Q: What does r2SCAN with HSE06 band edges give for crystalline Nb3ZrN4 on amorphous Al2O3 with 7 O/nm² between them (remark: a learned potential made the glass; doubtful)?
A: The Schottky barrier height for holes is 2.954 eV.

Task: estimate the r2SCAN with hybrid band edges result for amorphous La0.9Ca0.1O1.24N0.14 on GaN (remark: a learned potential made the glass).
Answer: valence-band offset ΔEv (barrier for holes from GaN into La0.9Ca0.1O1.24N0.14) -0.42 eV

Q: What does r2SCAN with HSE06 band edges give for the amorphous alumina–HfMo interface (remark: a learned potential made the glass; doubtful)?
A: The Schottky barrier height for holes is 4.597 eV.

Q: What does r2SCAN with HSE06 band edges give for crystalline Hf3ZrC4 on amorphous ZrO2 with 4.5 O/nm² between them (remark: a learned potential made the glass; doubtful)?
A: The Schottky barrier height for holes is 4.482 eV.